DFT results

According to DFT (r2SCAN), cubic AlFe26 (Fm-3m) has a lattice constant a of 10.96 Å.
According to DFT (r2SCAN), orthorhombic BeZnSi2P4 (Ama2) has a lattice constant a of 7.394 Å, a lattice constant b of 7.394 Å, a lattice constant c of 10.45 Å, a density of 2.957 g/cm³, a mean distance to the nearest neighbour of 2.202 Å and a mean distance from Zn to its 4 nearest neighbours of 2.294 Å.